Simulation summary

Compound; Case; Functional; Remark; Result
bare TiN(100) versus amorphous Si3N4 with 4.3 NH2 and 4.3 NH per nm²; "initial uptake of tricarbonyl(trimethylenemethane)ruthenium after the inhibitor N,N-dimethylaniline (100 Pa; a full layer wherever it stays), precursor at 10 Pa"; transition-state theory on r2SCAN+rVV10 (no better than guessing on published processes); "this method missed its lab check on sticking probabilities; first steps on ideal surfaces, not a film's selectivity; one patch of a glass that a learned potential made; the limits are for a further step that takes 1 s or no time; the slab has a lower form; this approach missed its lab check on selectivity"; "lower limit of log10 of the uptake rate on TiN(100) over that on Si3N4 (150 °C) 9.4; lower limit of log10 of the uptake rate on TiN(100) over that on Si3N4 (250 °C) 5.3; lower limit of log10 of the uptake rate on TiN(100) over that on Si3N4 (350 °C) -15.7; upper limit of log10 of the uptake rate on TiN(100) over that on Si3N4 (150 °C) 13.4; upper limit of log10 of the uptake rate on TiN(100) over that on Si3N4 (250 °C) 13.8; upper limit of log10 of the uptake rate on TiN(100) over that on Si3N4 (350 °C) -5.5"
amorphous SiO2 surface bearing 4.1 OH groups per nm²; phenylphosphonic acid adsorbed, surface cell area 1.45 nm²; r2SCAN+rVV10; "one patch of a glass that a learned potential made; the slab has a lower form"; "change in the cell's dipole moment on adsorption (positive if its positive end points outward) -0.03 e Å; zero-point correction to the adsorption energy 0.08 eV; harmonic entropy of adsorption (250 °C, 1 bar) -225 J/(mol K)"
amorphous HfO2 surface bearing 6.7 OH groups per nm²; "reaction O-[C3H9Si]* + Hf(MeCp)2Me(OMe) → O-Hf(MeCp)2(OMe)* + [C3H9Si]Me (Hf(MeCp)2Me(OMe) = methoxo(methyl)bis(methylcyclopentadienyl)hafnium) at a full inhibitor layer of (dimethylamino)trimethylsilane (bound by SiMe3(NMe2) + H* → SiC3H9* + C2H7N; 2.5 per nm²), less one molecule per cell,, A = 1.19 nm², P = 10 Pa"; transition-state theory on r2SCAN+rVV10; "not checked against measurements; an unconfirmed saddle; one patch of a glass that a learned potential made; with estimated vibrations"; "log10 of the prefactor of the reaction from the adsorbed state in s⁻¹ (250 °C) 9.5; log10 of the rate constant of the reaction from the adsorbed state in s⁻¹ (250 °C) -19.4"
N_O in amorphous In-Ga-Zn-O (In:Ga:Zn = 2:3:1); in place of an O atom that was bonded to Ga at 1.94 and 2.06 Å and In at 2.23 and 2.37 Å, Fermi level at the bottom of the conduction band, with 1/2 N2 and 1/2 O2 as references; DFT-HSE06; "a learned potential made the glass; not checked against measurements, and a related check on crystals missed; one site in one model"; "formation energy (charge +1) 5.02 eV; formation energy (charge -1) 3.48 eV"